First-principles data

| crystal | space group | method | interband ε2 (0.5 eV) | interband ε2 (0.75 eV) | interband ε2 (1 eV) | interband ε2 (1.25 eV) | interband ε2 (1.5 eV) | interband ε2 (2 eV) |
|---|---|---|---|---|---|---|---|---|
| Sn$_4$AsTe$_2$Se | P2/m | r2SCAN+rVV10 | 32 | 9.6 | 10 | 33 | 65 | 47 |